crystal, symmetry, case, method, result, experiment
HfTaRe2, Fm-3m, -, r2SCAN, density 18.18 g/cm³; energy above competing phases 7 meV/atom; cohesive energy 7.79 eV/atom; states at Fermi level 0.54 per eV per atom, -
AgCdAlTe₃, #122, -, r2SCAN, density 5.42 g/cm³; energy above competing phases 7 meV/atom; cohesive energy 2.86 eV/atom, -
YZr4N4, I4/m, -, r2SCAN, density 6.71 g/cm³; energy above competing phases 37 meV/atom; cohesive energy 6.85 eV/atom; states at Fermi level 0.33 per eV per atom, -
LaBN2, P-1, -, r2SCAN+rVV10, density 5.85 g/cm³; energy above competing phases -13 meV/atom; cohesive energy 6.65 eV/atom, -
Ca₃AsCl₃, #221, -, r2SCAN, density 2.64 g/cm³; energy above competing phases -24 meV/atom; cohesive energy 4.17 eV/atom, -
MoCoP2, P63/mmc, -, r2SCAN, density 6.90 g/cm³; energy above competing phases -13 meV/atom; cohesive energy 4.90 eV/atom; states at Fermi level 0.45 per eV per atom, -
WSi, #129, -, r2SCAN, density 12.58 g/cm³; energy above competing phases 6 meV/atom; cohesive energy 6.55 eV/atom; states at Fermi level 0.19 per eV per atom, -
MnCoAl, #107, -, r2SCAN, density 6.06 g/cm³; energy above competing phases 29 meV/atom; cohesive energy 4.21 eV/atom; states at Fermi level 0.18 per eV per atom, -
Sc₂FeSi₂, #12, -, r2SCAN, density 4.07 g/cm³; energy above competing phases -6 meV/atom; states at Fermi level 0.39 per eV per atom, -
chalcopyrite MgSiAs₂, #122, -, r2SCAN, density 3.59 g/cm³; energy above competing phases -21 meV/atom; cohesive energy 3.45 eV/atom, -
SrZrO3, Pnma, -, r2SCAN, density 5.42 g/cm³; energy above competing phases -38 meV/atom; cohesive energy 6.79 eV/atom, density 5.45 g/cm³
Zr₃Ti₂CuBi₃, #193, -, r2SCAN+rVV10, density 9.56 g/cm³; energy above competing phases -3 meV/atom; cohesive energy 4.81 eV/atom; states at Fermi level 0.47 per eV per atom, -
orthorhombic MgGeN2, Pna21, -, r2SCAN+rVV10, density 4.44 g/cm³; energy above competing phases -258 meV/atom; cohesive energy 4.66 eV/atom, "density 4.41 g/cm³ (X-ray density, X-ray powder diffraction)"
Nb2CP, P63/mmc, -, r2SCAN, density 6.96 g/cm³; energy above competing phases 11 meV/atom; cohesive energy 6.85 eV/atom; states at Fermi level 0.33 per eV per atom, density 7.09 g/cm³ (theoretical density from lattice parameters)
Sc₅Si₃, #193, -, r2SCAN, density 3.26 g/cm³; energy above competing phases -90 meV/atom; cohesive energy 5.08 eV/atom; states at Fermi level 0.60 per eV per atom, density 3.3 g/cm³ (Mn5Si3 type)
GdZnSbO, P4/nmm, -, r2SCAN, density 7.53 g/cm³; energy above competing phases -11 meV/atom; cohesive energy 4.56 eV/atom, -
Ba2SrO3, P-3m1, -, r2SCAN, density 5.72 g/cm³; energy above competing phases 21 meV/atom; cohesive energy 5.21 eV/atom, -
Nb5Al, C2/m, -, r2SCAN, density 7.69 g/cm³; energy above competing phases 90 meV/atom; cohesive energy 6.02 eV/atom; states at Fermi level 0.98 per eV per atom, -
YNi₄Si, #65, -, r2SCAN, density 7.32 g/cm³; energy above competing phases -55 meV/atom; cohesive energy 5.15 eV/atom; states at Fermi level 0.59 per eV per atom, -
ZrB, R-3m, -, r2SCAN, density 6.09 g/cm³; energy above competing phases 35 meV/atom; cohesive energy 6.70 eV/atom; states at Fermi level 0.30 per eV per atom, "ZrB (NaCl type, Fm-3m): density 6.7 g/cm³ (from X-rays)"
ZrTi₂Sb, #131, spin polarization neglected, r2SCAN, density 6.68 g/cm³; cohesive energy 4.79 eV/atom; states at Fermi level 1.577 per eV per atom, -
BaIrGa6, P4/mmm, -, r2SCAN, density 7.77 g/cm³; energy above competing phases 26 meV/atom; cohesive energy 3.75 eV/atom; states at Fermi level 0.35 per eV per atom, -
FeB-type TiB, -, -, r2SCAN, density 4.60 g/cm³; energy above competing phases -19 meV/atom; cohesive energy 6.33 eV/atom; states at Fermi level 0.45 per eV per atom, "density 4.5 g/cm³, cohesive energy 279 kcal/mol (298 K)"
Sn(SeO₃)₂, #14, -, r2SCAN+rVV10, density 4.71 g/cm³; energy above competing phases -33 meV/atom; cohesive energy 4.07 eV/atom, "density 4.68 g/cm³ (β, monoclinic, single crystal, calculated from X-ray cell)"
Ir₂ZnSi, #123, -, r2SCAN, density 14.87 g/cm³; energy above competing phases 45 meV/atom; cohesive energy 5.59 eV/atom; states at Fermi level 0.32 per eV per atom, -
VPd₂, #71, -, r2SCAN, density 10.10 g/cm³; energy above competing phases -49 meV/atom; cohesive energy 4.60 eV/atom; states at Fermi level 0.63 per eV per atom, -
Zr₂SnC MAX phase, #194, -, r2SCAN, density 7.19 g/cm³; energy above competing phases -17 meV/atom; cohesive energy 6.44 eV/atom; states at Fermi level 0.39 per eV per atom, "density 7.16 g/cm³ (211 MAX phase, theoretical density from lattice parameters)"
Sc₂MgGa₂, #127, -, r2SCAN, density 4.24 g/cm³; energy above competing phases -8 meV/atom; cohesive energy 3.66 eV/atom; states at Fermi level 0.60 per eV per atom, -
LaRh₂As₂, #129, -, r2SCAN, density 8.81 g/cm³; energy above competing phases -10 meV/atom; cohesive energy 5.18 eV/atom; states at Fermi level 0.52 per eV per atom, -
MgTi₄N₅, #71, -, r2SCAN, density 4.99 g/cm³; energy above competing phases 7 meV/atom; cohesive energy 6.24 eV/atom; states at Fermi level 0.30 per eV per atom, -
MoZnAl₂, #139, -, r2SCAN, density 6.11 g/cm³; energy above competing phases -20 meV/atom; cohesive energy 3.87 eV/atom; states at Fermi level 0.07 per eV per atom, -
Cr₂O₃, #167, -, r2SCAN, density 5.24 g/cm³; energy above competing phases -154 meV/atom; cohesive energy 5.53 eV/atom, "density 5.22 g/cm³ (eskolaite), cohesive energy 5.54 eV per atom (heats of formation)"